First-principles data

4H-SiC, vacancy–H defect pair (V_{C}–H_{i}), 4H polytype, charge 0, spin 1/2, on the quasi-cubic site of C, about Cs symmetry, nucleus: H with 2 Si at 1.56 to 1.75 Å, part of the defect, 1.75 Å from the atom with the most spin by DD-PBE0 on HSE06 geometries => isotropic ¹H hyperfine coupling a -54.2 MHz, axial ¹H hyperfine coupling b (A∥ = a + 2b) 20.0 MHz, net spin on the atom (in its Voronoi cell) 0.148 electrons
aluminum vacancy at a C15-structured Al2Ca surface with (311) orientation and an outermost Ca layer, unreconstructed surface, lowest-energy termination by DFT (PBEsol) (remark: the same calculation in r2SCAN missed its lab check on pure metals' adatoms; this ideal face wouldn't be stable in equilibrium) => migration barrier (along [0-11]) 0.91 eV, activation energy of diffusion, formation plus migration (along [0-11], stoichiometric crystal at 300 °C) 1.15 eV
the reaction Ir(PF3)2* → Ir(PF3)* + PF3* on Al/Ir-terminated IrAl(110) by harmonic transition-state theory on r2SCAN+rVV10//rev-vdW-DF2 (remark: the same calculation in rev-vdW-DF2 missed its lab check on barriers; an earlier saddle may be higher) => log10 of the forward rate constant in s⁻¹ (200 °C) -1.2, log10 of the forward rate constant in s⁻¹ (300 °C) 1.1, log10 of the forward rate constant in s⁻¹ (400 °C) 2.8, log10 of the backward rate constant in s⁻¹ (300 °C, per site at unit coverages) 1.5
(0001) face of wurtzite-structure ZnO after hydroxylation, carrying 5.6 OH bridges per nm², surface Zn atom (bonded to 4 O; 1.2 Å below the adsorbate-free surface's top heavy atom; one of 3 alike) beside the adsorbed product of the step O-H* + GaEt3 → O-GaEt2* + C2H6, surface concentration Γ = 0.92 nm⁻² by r2SCAN on r2SCAN+rVV10 geometries (remark: the slab has an unscreened polarization field; the product may have lower forms) => Bader charge of Zn (ground state) 1.29 e, Bader charge of Zn (with the core hole, counting its charge) 1.85 e, range of the initial-state Zn 2p3/2 shifts over the like atoms (highest less lowest) 0.33 eV
wurtzite AlN in P63mc, interstitial H next to interstitial H, in its lowest form at each charge by HSE06 hybrid DFT (remark: the pair may not be bound; not checked against measurements) => change in formation energy at a hydrostatic volume change of -1.5% (charge -2, Fermi level at the valence band top) 162 meV, change in formation energy at a hydrostatic volume change of +1.5% (charge -2, Fermi level at the valence band top) -163 meV, change in formation energy at -2% biaxial strain in the (001) plane (charge -2, Fermi level at the valence band top) 499 meV, change in formation energy at +2% biaxial strain in the (001) plane (charge -2, Fermi level at the valence band top) -563 meV, change in formation energy at -1% strain under uniaxial stress along [100] in the most favourable orientation (charge -2, Fermi level at the valence band top) 104 meV, change in formation energy at +1% strain under uniaxial stress along [100] in the most favourable orientation (charge -2, Fermi level at the valence band top) -103 meV
gaseous AsFBr2, name: dibromofluoroarsine by binary-encounter-Bethe (BEB) theory on Hartree-Fock orbitals with an ωB97M-V threshold (remark: not checked against measurements) => peak total electron-impact ionization cross section 11.5 Å², electron energy at the peak of the ionization cross section 69 eV
ZnGaInO4 in P2/m, Mg–F defect pair (Mg_{Zn}–F_{i}), Ga and Zn ordered in rows, charge 0, spin 1/2, about C1 symmetry, nucleus: O with 1 Ga at 1.88 Å and 2 Zn at 1.97 to 2.02 Å, 2.27 Å from the atom with the most spin by HSE06 hybrid DFT (remark: a lower, rearranged state exists) => principal ¹⁷O hyperfine value (smallest in size) -21.9 MHz, principal ¹⁷O hyperfine value (middle in size) -22.3 MHz, principal ¹⁷O hyperfine value (largest in size) -181 MHz, core-polarization part of the isotropic ¹⁷O hyperfine coupling 45.2 MHz
aqueous cleavage of the Si-O bond of Si(OH)2-O in the ring Si(OH)2O(SiH2O) (a cluster model of strained SiO2) by water (helped by H3PO4), explicit solvation by 3 further H2O, 1 mol dm⁻³ etchant, by an associative mechanism by r2SCAN-D4/SMD//B3LYP-D4 (remark: this method missed its lab check; the change with temperature is unreliable) => log10 of the Eyring rate per bond in s⁻¹ (80 °C, 1 mol/L of etchant) 7.0, log10 of the Eyring rate per bond in s⁻¹ (160 °C, 1 mol/L of etchant) 6.2
Si(100)-(2×1), with one H on each dimer atom, etch step (*Si)SiCl3 + HCl(g) → *SiH + SiCl4(g) (HCl breaking the last Si-Si back bond; once the site has reacted with 2 HCl), 1.18 nm² cell by RPBE//r2SCAN+rVV10 (remark: not checked against measurements; includes a rearrangement after desorption; other bonds change too) => desorption energy of the gaseous product -1.91 eV
Co in P63/mmc, brittle cleavage on a (0001) plane containing an interstitial carbon layer, carbon sheet concentration 4.78/nm², equivalent to 1 in every 4 primitive planar cells, neutral supercell, split at an interlayer distance of 1.98 Å by DFT (PBEsol) => rigid separation energy (at a rigid opening of 2.2 Å) 5.268 J/m², rigid separation energy (rigidly separated, far apart) 5.532 J/m²
TiN in Fm-3m, O hopping between interstitial positions, at the highest-energy saddle point for 3D diffusion, O coordinated by 1 N and 3 Ti by r2SCAN meta-GGA => vibrational energy ħω of O in the fixed host (lower of two modes across the path) 75 meV, vibrational energy ħω of O in the fixed host (higher of two modes across the path) 75 meV
intermediate in the aqueous cleavage of the Si-O bond of Si(OSi(OH)3)F2-OSi(OH)3 (a cluster model of SiO2) by OH⁻, 3 further explicit waters, etchant at 1 mol/L, associative path; at this point: adduct by ωB97M-V/SMD//B3LYP-D4 => Si-O Wiberg bond order (bond to the leaving group) 0.66, intrinsic atomic orbital charge on the central Si 1.95 e, intrinsic atomic orbital charge on the leaving O -1.02 e
H adatom on Rh(111) precovered with 11.9 H atoms per nm², 1.01 nm² surface supercell by RPBE//rev-vdW-DF2 (remark: the same calculation in rev-vdW-DF2 missed its lab check on clean surfaces) => formation energy (against H2(g)) -0.30 eV, change in adsorption energy from the clean surface (positive if weaker) 0.07 eV
2H-MoSe2, Ru interstitial defect by DD-RSH-CAM (remark: a lower state may be missing; less sure for a partly filled d or f shell; this method missed its lab check) => transition level above valence band (+2/+1) 0.33 eV, transition level below conduction band (+2/+1) 1.05 eV, transition level above valence band (+1/0) 0.68 eV, transition level below conduction band (+1/0) 0.71 eV
Zn/Ta co-doped rocksalt GaN with 16.7% Zn and 8.33% Ta on the cation sites, stress-free, Ga36Zn8Ta4N48 SQS supercell, one configuration by r2SCAN+rVV10 => mean Bader charge of Ga 1.74 e, mean Bader charge of Ta 2.65 e, mean Bader charge of Zn 1.20 e, mean Bader charge of N -1.73 e
Ru(0001) with 1.0 Br/nm² on the terrace, etch step *RuBr + *Br → RuBr2(g) (the Ru is an adatom, and takes Br from the terrace), surface unit cell of 1.01 nm² by r2SCAN+rVV10 => zero-point correction to the activation barrier 0.00 eV
gas-phase dissociation ZnEtBr → ZnEt + Br by PBE0-D3(BJ)//ωB97X-D3(BJ) (remark: not checked against measurements) => bond dissociation energy at 0 K 4.04 eV
a Ge dangling bond (backed by two Ge and one Si) near the interface of SiO2 on relaxed Si0.25Ge0.75(001), 0.5 Å into the Si0.25Ge0.75 from interface 2, total charge 0, reaction: Ge• + H2O → Ge-OH + H by r2SCAN + transition-state theory with a kT/h prefactor (remark: one path at one site in one model; the released atom ends up bonded, not free; not checked against measurements) => log10 of the zero-point-corrected forward rate per second (at 125 °C) -2.3, log10 of the zero-point-corrected forward rate per second (at 400 °C) 4.2, log10 of the zero-point-corrected reverse rate per second (at 125 °C) 3.6, log10 of the zero-point-corrected reverse rate per second (at 400 °C) 7.6
CNH2 adspecies on the Al termination of Al3Ti(110) by optB88-vdW//rev-vdW-DF2 (remark: the same calculation in rev-vdW-DF2 missed its lab check) => formation energy (against CH4(g), NH3(g) and H2(g)) 1.61 eV
Si2N2O (amorphous), reaction Si-N + H2 → Si-H + H-N of one molecule with one Si-N bond, a single 1.75 Å bond taken as typical, Si under attack has 1 Si–O and 3 Si–N bonds, leaving N bridges 3 Si with angles of 119° and 132° to the attacked bond by r2SCAN+rVV10 (remark: a learned potential made the glass) => computed gap of the cell at Γ (before the molecule comes) 3.60 eV, computed gap of the cell at Γ (with the molecule beside it, before it reacts) 3.64 eV, computed gap of the cell at Γ (in the product) 3.66 eV
solid Co2Sn2(Me)6(C2)(CO)6 (C2 has SMILES [C-]#[C-]), molecular crystal, space group P-1, 2 formula units per primitive cell by rev-vdW-DF2 (remark: this method missed its lab check on differences between like compounds; this functional's sublimation energies depend on the pseudopotentials) => static sublimation energy (no vibrations) 122.7 kJ/mol, sublimation enthalpy at 298 K (estimated as the static energy minus 2RT) 117.8 kJ/mol, energy to separate the crystal into unrelaxed molecules 132.4 kJ/mol, energy change of a free molecule on relaxing from its shape in the crystal -9.7 kJ/mol
phosphosilicate glass (PSG) with P:Si = 1:8 (Si32P4O74 model), one Xe atom by PBE0-D3(BJ) on r2SCAN+rVV10 geometries (remark: not checked against measurements; the glass is a bond-switching model; in some cells counted from a lower form of the glass) => solution energy at the lowest site (from the free gas, negative if bound, median over 5 cells) -0.19 eV
bare α-quartz SiO2(0001), closed by siloxane bridges, band of the symmetric C-H stretch of CH2 bonded to C and N (mixed with the antisymmetric C-H stretch of CH3 bonded to C; the higher in wavenumber of 2 such; one mode per cell) at the reacting site after the step Hf(NEtMe)4 → Hf(NEtMe)3* + NEtMe*, 1.4 nm² supercell by r2SCAN+rVV10 (remark: not checked against measurements; the product may have lower forms) => infrared intensity (per cell, field normal to the surface) 1.8 km/mol
Ir2SrB2 in Fddd, r²SCAN geometry, a < b < c setting by r2SCAN meta-GGA => mean Fermi velocity 4.74 ×10⁵ m/s